According to DFT (PBEsol), PdPt3Ni6 in Pm has a total magnetic moment per atom of 0.53 μ_B/atom. According to AM05, Au substituting for Rh in Ru2RhAl3 in P4/mmm (1 in 4) has a D(E) averaged from about 0.4 eV below to about 0.4 eV above E_F of 0.522 states/eV per atom. According to DFT (PBEsol), the (1 0 0) facet of Rh-Pd-Sn compound Rh2PdSn in I4/mmm (4.1 Å film) has a γ_surf of 1.89 J/m^2. According to r²SCAN+rVV10, the (1 1 0) facet of Co-Pt-Ni-Al compound CoPtNi3Al3 in P4mm (10.0 Å film) has a D(E) averaged from about 0.2 eV below to about 0.2 eV above E_F of 0.622 states/eV per atom. At the hybrid DFT (HSE06) level, rubidium potassium copper arsenide (Rb2KCu3As2) in R-3m shows a calculated largest energy gap near the Fermi level of 2.083 eV and a calculated energy separation between the highest filled and lowest empty states of 2.083 eV. According to r²SCAN+D3(BJ), a sheet of W2Mo3S6Se4 in Cm (2 layers) has an ionization potential of 5.39 eV. At the DFT (PBEsol) level, a neutral Sb monovacancy (V_{Sb}) (7-fold site) in lanthanum hafnium antimonide (La3HfSb5) in P6_3/mcm (36-atom cell, from the pure elements) shows a ΔE_f of 2.27 eV. According to hybrid DFT (HSE06), Ga substituting for Hg in HgPo in P3121 (1 in 12) has a calculated largest energy gap near the Fermi level of 0.212 eV and a calculated energy separation between the highest filled and lowest empty states of 0.000 eV. According to LMBJ, Ga2NP in P1 has a hole eff. mass (directional harmonic avg.) of 0.506 m0. According to PET-MAD-S 1.6 (machine-learned potential), La2Os4GaCu3C2 in I4mm has an elastic Debye temperature θ_D of 319.7 K. At the DFT (PBEsol) level, a neutral Ge antisite on the Se site (Ge_{Se}) in La5GeSe4 in I4/m (30-atom cell) shows a D(E) averaged from about 0.4 eV below to about 0.4 eV above E_F of 0.439 states/eV per atom. According to rVV10, an atomically thin sheet of calcium thallium bromide (CaTlBr3) in P2_1/m (1 layer) has a cleavage energy of 0.31 J/m^2. According to WC, Cu3AgHg2Sn2Te8 in C2 (remark: doubtful: it includes the strain energy of another functional's geometry) has a ΔH_mix relative to Cu2HgSnTe4 (I-42m) and Ag2HgSnTe4 (I-42m) of 1.437 meV per atom. According to DFT (r2SCAN), a C dopant on a N site (C_{N}) in InAl2NP2 in I-4m2 (1 in 5) has an a of 3.753 Å, a lattice parameter c of 15.33 Å, a doped-site bond distance d_avg, averaged over the 4 nearest neighbours of 2.134 Å and a per-atom volume change ΔV/V_0 of 1.010 %. At the vdW-DF level, the (0 0 1) facet of barium indium oxide (Ba4InO) in I4_1/a (9.0 Å film) (remark: doubtful: it includes the strain energy of another functional's geometry) shows a γ_surf of 0.56 J/m^2. At the DFT (r2SCAN) level, a Pb dopant on a Pt site (Pb_{Pt}) in platinum silicide (Pt2Si3) in P6_3/mmc (1 in 12) shows a D(E) averaged from about 0.4 eV below to about 0.4 eV above E_F of 0.275 states/eV per atom. At the hybrid DFT (HSE06) level, a neutral Ag vacancy (next to 8 Ag and 4 Al) in Ag3Al in C2/c (32-atom cell) shows a D(E) averaged from about 0.4 eV below to about 0.4 eV above E_F of 0.263 states/eV per atom. According to BEEF-vdW, a Zn dopant on a Ga site (Zn_{Ga}) in beta-AgGaO2 (1 in 8) (remark: doubtful) has a total spin moment per cell of 0.002 μB and a maximum local spin moment of 0.002 μB. According to DFT (r2SCAN), holmium nickel germanide (HoNiGe2) in Cmcm has a total magnetic moment per atom of 0.95 μ_B/atom. According to SCAN+rVV10, the (100) surface of ScAsS in P4/nmm (10.9 Å film) has a calculated minimum direct energy gap of 0.718 eV. At the HSE06+D3(BJ) level, In8Te4Se3S in P3m1 shows a calculated largest energy gap near the Fermi level of 0.437 eV and a calculated energy separation between the highest filled and lowest empty states of 0.437 eV. At the DFT (LDA) level, the MoSi2-type Au2Al (1 0 0) surface in I4/mmm (11.7 Å film) (remark: doubtful: it includes the strain energy of another functional's geometry) shows a γ_surf of 1.50 J/m^2. According to DFT (r2SCAN), neutral Ar at an interstitial site (Ar_{i}) in Rb2TeO4 in I4/mmm (35-atom cell) has a maximum change in position of a host atom of 0.365 Å. At the SevenNet-0 (machine-learned potential) level, In2Ga4P5As in P3m1 shows a Voigt–Reuss–Hill shear modulus of 27.09 GPa, a Hill Young's modulus E_H of 71.32 GPa, an elastic modulus C11 of 100.8 GPa, an elastic modulus C12 of 45.54 GPa, an elastic modulus C13 of 44.41 GPa and an elastic modulus C33 of 113.2 GPa. According to DFT (r2SCAN), a neutral Nb vacancy (next to 4 C and 2 N) in Ti3Nb2CN4 in I4mm (50-atom cell) has a D(E) averaged from about 0.4 eV below to about 0.4 eV above E_F of 0.334 states/eV per atom. According to hybrid DFT (HSE06), a neutral Sb antisite on the As site (Sb_{As}) (site 2 of 2) in Ga3Al4As2Sb5 in P1 (28-atom cell) has a calculated largest energy gap near the Fermi level of 1.434 eV and a calculated energy separation between the highest filled and lowest empty states of 1.434 eV. At the hybrid DFT (HSE06) level, the (1 1 0) facet of Ru-Pd-Zn-Ga compound RuPdZnGa in F-43m (8.5 Å film) shows a workfunction of 4.64 eV. At the r²SCAN+rVV10 level, Ag2ZnCoTeO6 in C2 shows a total magnetic moment per atom of 0.27 μ_B/atom. At the HISS level, Cd2SnGeAs4 in I-42m shows a D(E) averaged from about 0.2 eV below to about 0.2 eV above E_F of 0.009 states/eV per atom. According to HSEsol, the (1 1 0) facet of Fe-Pt-Pd-Ni compound Fe6PtPdNi2 in P4mm (3.7 Å film) has a workfunction of 4.64 eV. At the SCAN level, the scheelite-type NaReO4 (1 0 1) surface (9.8 Å film) shows an E_vac − E_CBM of 3.36 eV. According to DFT (PBEsol), the Ruddlesden-Popper Sr2TiO4 (1 0 0) surface (3.9 Å film) has an ionization potential of 4.27 eV.